1. Cd2ZnS3 (space group Cmc21): r²SCAN+rVV10 formation energy per atom -0.85 eV atom⁻¹
2. β-BaZn2As2 (space group I4/mmm): r²SCANh formation energy per atom -0.85 eV atom⁻¹
3. bismuth orthoarsenate (space group I41/amd): r²SCAN+rVV10 formation energy per atom -1.47 eV atom⁻¹ [experimental value: BiAsO4 (phase not stated): formation enthalpy -795.21 kJ/mol (298.15 K)]
4. VW (space group Fd-3m): DFT (r2SCAN) formation energy per atom -0.08 eV atom⁻¹